Computed values

DFT-HSE06 gives BaGe2Te4 in I4/m a theoretical Eg (with SOC) of 0.00 eV.
r2SCAN+rVV10 predicts that C22H26CdN4O6 in C2 has a bandgap pressure coefficient αP of -266 meV/GPa, a theoretical band gap volume deformation potential of 3.47 eV, a theoretical volume deformation potential of the minimum direct band gap of 3.24 eV and a bulk modulus B of 13.0 GPa.
r2SCAN+U gives tetragonal Ca1 F4 Mn1 in I4/mcm, No. 140 an energy above hull (E_hull) of 24 meV/atom and a volumetric mass density of 3.73 g/cm^3.
DFT-r2SCAN predicts that orthorhombic lithium triniobate (LiNb₃O₈) in Cmcm, No. 63 has an occupation n_4d per Nb atom of 2.5, a mean energy of the filled niobium 4d states measured from the valence band edge of -3.21 eV, an occupation n_2p per O atom of 4.8 and a mean energy of the filled oxygen 2p states measured from the valence band edge of -2.00 eV.
DFT-r2SCAN gives Mn12Fe17 in I-43m a DOS at the Fermi level of 0.75 per eV per atom.
r2SCAN+U gives MnSnGeO5 in C2/c a site-averaged Mn spin moment (incl. induced contributions) of 5 μB.
r2SCAN+rVV10 predicts that tetragonal Cl6 Pb2 Sn1 in P4₂/mnm, No. 136 has an electron DOS mass mde of 1.1 m0, an effective density of states in the conduction band at room temperature of 2.9e+19 cm^-3, an energy distance from the lowest conduction band to the next of 0.00 eV, an effective mass (holes) of 2.0 m0, a valence band DOS mass of 2.3 m0 and a 300 K effective density of valence-band states NV of 8.6e+19 cm^-3.
DFT-r2SCAN predicts that monoclinic In1 Ir2 Sr2 in C2/c, No. 15 has a principal EFG component Vzz at the Sr site of 7.67 ×10²¹ V/m², a Sr quadrupolar asymmetry parameter ηQ of 0.74, a Sr quadrupolar coupling constant CQ (absolute value) of 56.6 MHz, a highest nuclear quadrupole resonance frequency of strontium of 9.00 MHz, a principal EFG component Vzz at the In site of -14.6 ×10²¹ V/m² and an In quadrupolar asymmetry parameter ηQ of 0.63.